Calculated properties

1. tetragonal Au5Ti3 (P4/mmm), (110) face, d_slab = 7.2 Å: HSE06 density of states within about 0.2 eV of the Fermi energy 0.356 states/eV per atom, near-E_F spin polarization -1.37 %, highest spin moment of any atom 1.348 μB
2. hexagonal TiZr2N (P6_3/mmc): r²SCAN+D3(BJ) formation enthalpy -0.96 eV atom⁻¹
3. monoclinic HgP2 (Cm): PET-OMat-S (machine-learned potential) bulk modulus B 19 GPa
4. tetragonal Fe4MoHf5 (P4/mmm), (110) face, d_slab = 4.4 Å: r²SCAN surface energy σ 2.34 J m-2
5. tetragonal FeYC (P4_2/mmc), neutral C vacancy defect, pure-element reservoirs, 24-atom supercell: LDA (remark: doubtful: it includes the strain energy of another functional's geometry) formation energy E_f 2.09 eV
6. orthorhombic SnYMg14 (Amm2): optB88-vdW density of states within about 0.4 eV of the Fermi energy 0.452 states/eV per atom
7. tetragonal ZnNiRhTa (I-4m2): PBEsol formation enthalpy -0.41 eV atom⁻¹
8. ZrTiFe2 (P4/mmm), Nb substituting for Ti, 1 in 8: MACE-MPA-0 (machine-learned potential) substitution energy 0.53 eV
9. rhombohedral In3Se2 (R-3m): PBEsol calculated band gap 0.00 eV
10. monoclinic NbTa2Se6H3 (Cm): PET-MAD-S 1.6+D3(BJ) (machine-learned potential) bulk modulus B 51 GPa
11. ScZr2Zn6, (10-10) film, about 13 Å thick ({11-20} on the underlying hexagonal axes), with Mg for the outermost Zn: HISS density of states within about 0.2 eV of the Fermi energy 0.480 states/eV per atom
12. monoclinic La5Mg6Sr (C2/m), neutral Mg vacancy defect (next to 6 La, 6 Mg and 2 Sr), 24 atoms/cell: TASK density of states within about 0.4 eV of the Fermi energy 0.916 states/eV per atom
13. cubic CuCo4Se8 (F-43m), (001) face, d_slab = 4.9 Å: HSE06 WF 5.31 eV
14. rhombohedral ordered In0.25Al0.75P0.5As0.5 (R3m), (11-20) face, d_slab = 10.0 Å: HSE06 ionization potential 5.85 eV
15. orthorhombic Cu2Ba3O5 (Immm), (010) face, d_slab = 4.0 Å: HSE12s+SOC calculated E_g^dir 0.554 eV
16. Rh4Cu5 (I4/mmm), neutral Cu-on-Rh antisite, 27-atom cell, Rh-rich: HSE06 (remark: doubtful: it includes the strain energy of another functional's geometry) formation energy E_f -0.26 eV
17. hcp Ag (P63/mmc), Fe substituting for Ag, 1 in 36: PBEsol density of states within about 0.4 eV of the Fermi energy 0.381 states/eV per atom, near-E_F spin polarization -24.11 %, highest spin moment of any atom 3.164 μB
18. triclinic Sn5AlGe8Te14 (P1), dopants on nearby sites: PBEsol d_min(Al–Al) 4.222 Å
19. Ba4Na4Se3SF4 (I4mm): PBEsol (remark: doubtful) orientationally averaged effective hole mass (harmonic average) 0.932 m_0
20. Bi3Te4, substitutional I on the Te site (6-fold site) in a sheet, dopant: I, 25%: WC (remark: doubtful) density of states within about 0.4 eV of the Fermi energy 0.566 states/eV per atom
21. Sc4CuC2Sb (P-6m2), As substituting for Sb, 1 in 4: HISS density of states within about 0.4 eV of the Fermi energy 0.416 states/eV per atom
22. orthorhombic Ir2Nb3Ti3 (Pmm2), neutral Ir vacancy defect (site 1 of 2), 32 atoms/cell: r²SCAN average outward movement of the atoms coordinating the defect site 0.054 Å, largest displacement magnitude among host-lattice atoms 0.074 Å
23. rhombohedral ZnSiO3 (R3m), (11-20) face, d_slab = 7.8 Å: rigid-ion Morse (force field) surface energy σ 0.39 J m-2
24. hexagonal Sn6Fe6Ti (P6/mmm), substitutional In on the Sn site (site 1 of 3), 1 in every 18 substituted: r²SCAN (remark: not the ground state) density of states within about 0.4 eV of the Fermi energy 0.456 states/eV per atom, near-E_F spin polarization -23.06 %, net μ_spin per cell 46.58 μB, highest spin moment of any atom 2.672 μB